β-Ga2O3 [No. 12], defect pair of a Fe atom occupying a Ga lattice site and a H interstitial defect (Fe_Ga–H_i), most stable geometry for each charge state / DD-r2SCAN (remark: the supercell may bias an open shell's anisotropy; not checked against measurements) / slope of the formation energy with tensile biaxial strain in the (001) plane (charge +1, Fermi level at the valence band top): -59 meV/% / slope of the formation energy with tensile strain under uniaxial stress along [100] (charge +1, Fermi level at the valence band top): -20 meV/%
cubic Y2O3, Co atom occupying an Y lattice site (CoY), most stable geometry for each charge state / DFT-r2SCAN (remark: the supercell may bias an open shell's anisotropy; not checked against measurements) / slope of the formation energy with tensile biaxial strain in the (001) plane (charge -1, Fermi level at the valence band top): 58 meV/% / slope of the formation energy with tensile strain under uniaxial stress along [110] (charge -1, Fermi level at the valence band top, minimum over orientations): 7 meV/% / slope of the formation energy with tensile strain under uniaxial stress along [110] (charge -1, Fermi level at the valence band top, maximum over orientations): 39 meV/%